First-principles data

| Crystal | System | Functional | Remark | Result |
|---|---|---|---|---|
| clean germanium-terminated silicon (001) surface, 2×1 | reaction Ga (second layer) + Ge (top layer) → Ga (top layer) + Ge (second layer) (direct exchange between the top two layers; the two bonded atoms swap places directly, with no adatom or vacancy to help), A = 2.36 nm² per surface cell | RPBE//r2SCAN+rVV10 | not checked against measurements | ΔE‡ (from an intermediate) 0.67 eV; reverse barrier 1.35 eV |
| free-standing InSe monolayer with Cl at the Se site | - | rev-vdW-DF2 | depends on the cell's size; not checked against measurements | E_f(q = 0), Cl2 gas and solid Se references 0.03 eV |
| β-Si3N4(0001) terminated by 6.0 NH2 and 6.0 NH per nm², after substitution of 6.0 NH2 per nm² by Cl | surface area of 1.50 nm² per cell | r2SCAN+rVV10 | - | number of cleaved back bonds in the supercell 0.0 |
| Si in place of Hf at the 180° domain wall on (100) in polar orthorhombic (Pca21) HfO2 | with the tetragonal pattern kept and the polar layers in register, charge 0, defect at (0.5, 0, 0.5) of the non-polar parent's cell, one defect per 51 Å² of wall | HSE06 on r2SCAN+rVV10 geometries | not checked against measurements | absolute value of the defect energy difference between the two domains 0.001 eV |
| clean Si(001)-2×1 at an in-plane strain of −1.5% | reaction Si2H6(g) → Si2H5* + H* (dissociative adsorption) at the two atoms of one dimer (bare Si and bare Si), A = 2.29 nm² per surface cell | rev-vdW-DF2//r2SCAN+rVV10 | r2SCAN+rVV10 missed its lab check on barriers | activation energy from the adsorbed state 0.26 eV; transition-state energy relative to the separated reactants -0.33 eV; reverse barrier 1.95 eV; overall barrier height, largest energy difference between any state and a later, higher one 0.26 eV |
| a-In-Zn-O (In:Zn = 2:1) containing an H_i defect | averaged across sites | HSE06 (relaxed in HSE06) + transition-state theory with r2SCAN prefactors | a learned potential made the glass; not checked against measurements | log10 proton hopping rate [s⁻¹], lowest-Ea jump to a neighboring O, charge +1, 100 °C 4.6; log10 proton hopping rate [s⁻¹], lowest-Ea jump to a neighboring O, charge +1, 250 °C 7.0; log10 proton hopping rate [s⁻¹], lowest-Ea jump to a neighboring O, charge +1, 400 °C 8.2 |
| [WO(O2)2(H2O)2] species in an aqueous medium | distorted pentagonal bipyramidal, singlet, ligand bound by 4 O; ligand, in any protonation state: peroxide | B3LYP-D4/C-PCM with no outer waters | - | maximum harmonic vibrational wavenumber 3823 cm^-1 |
| CHCNH2(ads) on NiSi(111) with Ni/Si termination | - | detailed balance with unit sticking on rev-vdW-DF2 | this method missed its lab check on binding energies | log₁₀ of the desorption rate coefficient in s⁻¹ at 200 °C -14.8; log₁₀ of the desorption rate coefficient in s⁻¹ at 300 °C -9.0; log₁₀ of the desorption rate coefficient in s⁻¹ at 400 °C -5.0 |